Simulation summary

Q: What does r²SCAN ΔSCF on r²SCAN+rVV10 geometries give for an In atom (bonded to 3 C, and to 3 Cu of the surface) of intact adsorbed (3-dimethylaminopropyl)dimethylindium on clean Cu(111) (adsorbed at a surface density of 1.14 × 10¹⁴ per cm²) (remark: not checked against measurements; partly dissociated, with a bond stretched by over 18%; at best metastable, as a reacted form is lower)?
A: The core-level In 3d5/2 binding-energy shift (relative to In bonded to 3 C and N in gaseous InMe2(dmp), after adding the adsorbate-free surface's work function) is -1.24 eV, the initial-state part of the In 3d5/2 shift (relative to In bonded to 3 C and N in gaseous InMe2(dmp), after adding the adsorbate-free surface's work function) is 1.19 eV and the final-state (screening) part of the In 3d5/2 shift (relative to In bonded to 3 C and N in gaseous InMe2(dmp), after adding the adsorbate-free surface's work function) is -2.43 eV.

Task: estimate the PBEsol ΔSCF on r²SCAN+rVV10 geometries result for an In atom (bonded to 3 N, and to O of the surface) of intact adsorbed In(NMe2)3 on InGaZnO4 (amorphous, 6.9 surface OH per nm²) (adsorbed at a surface density of 0.86 × 10¹⁴ per cm²) (remark: its lab check passed, but had no case like this; one small patch, and a learned potential made the glass; the surface is metastable, as it has a lower form).
Answer: core-level In 3d5/2 binding-energy shift (relative to the substrate's own line) 1.16 eV

Q: What does r²SCAN ΔSCF on r²SCAN+rVV10 geometries give for a surface In atom (bonded to 6 O; 1.7 Å below the adsorbate-free surface's top heavy atom) beside reacted acetylacetone (enol) (split into C5H7O2 (on In) and H (on O)) on hydroxylated (111) surface of bixbyite-type In2O3 with a bridging OH coverage of 3.4 nm⁻² (adsorbed at a surface density of 0.56 × 10¹⁴ per cm²) (remark: other products may be lower)?
A: The core-level In 3d5/2 binding-energy shift (relative to the substrate's own line) is 0.29 eV, the initial-state part of the In 3d5/2 shift (relative to the substrate's own line) is 0.17 eV and the final-state (screening) part of the In 3d5/2 shift (relative to the substrate's own line) is 0.12 eV.

Task: estimate the r²SCAN ΔSCF on r²SCAN+rVV10 geometries result for a surface In atom (bonded to 3 P, and to N of the adsorbate; 0.1 Å below the adsorbate-free surface's top heavy atom) beside the adsorbed product of the step Ti(NMe2)4 → Ti(NMe2)3* + NMe2* on clean InP(110) (adsorbed at a surface density of 0.68 × 10¹⁴ per cm²) (remark: its lab check passed, but had no case like this; the product may have lower forms).
Answer: core-level In 3d5/2 binding-energy shift (relative to the substrate's own line) -0.29 eV, initial-state part of the In 3d5/2 shift (relative to the substrate's own line) -0.54 eV and final-state (screening) part of the In 3d5/2 shift (relative to the substrate's own line) 0.25 eV